Calculated properties

compound, space group, case, functional, EA [eV]
AgMg2GaS4 (silver magnesium gallium sulfide), I-42m, "(001) face, outermost layer a half-occupied layer of Mg, subsurface 2 S, from the bulk band edges", r2SCAN, 4.70
W3Se4S2, P-6m2, "(0001) face, outermost layer Se, subsurface W, Se and S, from the bulk band edges", HSE06, 4.26
Sr2Mg(BO3)2, C2/m, "(20-1) face, outermost layer BO, subsurface Sr, from the bulk band edges", HSE06, 0.30
groatite (NaCaMn2(HPO4)2(PO4)), -, "(010) face, outermost layer a half-occupied layer of H4O4, subsurface Na, from the bulk band edges", HSE06, 1.28
Ba3Ta2O8 (barium tantalum oxide), R-3m, "(01-12) face, outermost layer O, subsurface Ba, from the bulk band edges", r2SCAN, 0.57
In2(CN2)3, R-3c, "(01-12) face, outermost layer N, subsurface C, from the bulk band edges", r2SCAN, 4.13
strontium metaphosphate, P2_1/c, "(010) face, outermost layer O, subsurface PO, O, O and P, from the bulk band edges", HSE06, 3.74
syngenite K2Ca(SO4)2·H2O, -, "(010) face, outermost layer K, subsurface 2 O, from the bulk band edges", r2SCAN, -0.49